DFT results

RuFeIr4 (space group Pmmm), (110) surface, 6.5 Å film by hybrid DFT (HSE06) → electronic DOS in a window of about ±0.2 eV centered on the Fermi energy 0.643 states/eV per atom, near-E_F spin polarization 1.00 %, maximum atom-resolved spin moment 3.522 Bohr magnetons
PdSbSr, (11-20)-oriented film, approximately 9 Å thick, indexed in the ordered unit cell, with P on the outermost Sb sites by MS-PBEl → electronic DOS in a window of about ±0.2 eV centered on the Fermi energy 0.746 states/eV per atom
tetragonal GeLaRh (space group I41md, no. 109), (100) surface plane, film thickness 8.7 Å by hybrid DFT (HSE06) → electronic DOS in a window of about ±0.2 eV centered on the Fermi energy 0.518 states/eV per atom
Au2NiZn, (110)-oriented film, thickness ≈ 8 Å, Ag substituted for the outermost Au by DFT-PBEsol → electronic DOS in a window of about ±0.2 eV centered on the Fermi energy 0.507 states/eV per atom
cubic AlCoNiTa (space group F-43m, no. 216) by hybrid DFT (HSE06) → electronic DOS in a window of about ±0.2 eV centered on the Fermi energy 0.731 states/eV per atom, Fermi velocity averaged over the Fermi surface 3.092 10⁵ m/s
rhombohedral BSe2Ta2 (space group R-3m, no. 166), two-dimensional structure, 1L by DFT (r2SCAN) → electronic DOS in a window of about ±0.2 eV centered on the Fermi energy 0.310 states/eV per atom
hexagonal copper diselenide (CuSe2) (space group P63/mmc, no. 194) by DFT-PBEsol → electronic DOS in a window of about ±0.2 eV centered on the Fermi energy 0.503 states/eV per atom
tetragonal AlAu3Mn2 (space group P4mm, no. 99), (110) surface plane, film thickness 7.1 Å by optB88-vdW → electronic DOS in a window of about ±0.2 eV centered on the Fermi energy 0.431 states/eV per atom, maximum atom-resolved spin moment 4.206 Bohr magnetons
rhombohedral Ag2Ca4GaZn (space group R-3m, no. 166) by r2SCAN+D3(BJ)+SOC → electronic DOS in a window of about ±0.2 eV centered on the Fermi energy 0.515 states/eV per atom
tetragonal GeHf2 (space group I4/mcm, no. 140), (101) surface plane, film thickness 10.2 Å by DFT-PBEsol → electronic DOS in a window of about ±0.2 eV centered on the Fermi energy 0.656 states/eV per atom
monoclinic Al2Au8Mg (space group C2/m, no. 12), (100) surface plane, film thickness 13.8 Å by DFT-PBEsol (remark: doubtful) → electronic DOS in a window of about ±0.2 eV centered on the Fermi energy 0.243 states/eV per atom
rhombohedral AlInTe3 (space group R3m, no. 160), two-dimensional structure, 1L by DFT (LDA) → electronic DOS in a window of about ±0.2 eV centered on the Fermi energy 0.352 states/eV per atom
orthorhombic CoSi2Zr3 (space group Pnma, no. 62), (100) surface plane, film thickness 10.5 Å by r2SCAN+rVV10 → electronic DOS in a window of about ±0.2 eV centered on the Fermi energy 0.623 states/eV per atom
tetragonal Al3Fe2Ru (space group P4/mmm, no. 123) by DFT (r2SCAN) → electronic DOS in a window of about ±0.2 eV centered on the Fermi energy 0.814 states/eV per atom, near-E_F spin polarization -55.96 %, maximum atom-resolved spin moment 1.760 Bohr magnetons
tetragonal MoRu2Ti3 (space group P4/mmm, no. 123), (110) surface plane, film thickness 8.7 Å by hybrid DFT (HSE06) → electronic DOS in a window of about ±0.2 eV centered on the Fermi energy 0.607 states/eV per atom
orthorhombic In3Ir (space group Cmcm, no. 63), (010) surface plane, film thickness 9.6 Å by optB88-vdW → electronic DOS in a window of about ±0.2 eV centered on the Fermi energy 0.511 states/eV per atom